First-principles data

Ti2VHfO8 in No. 35, (100)-plane biaxial strain: -1%
functional: DFT-PBEsol
largest on-site spin moment: 0.871 μB
mean in-plane stress σ∥ (positive = tensile): -5.945 GPa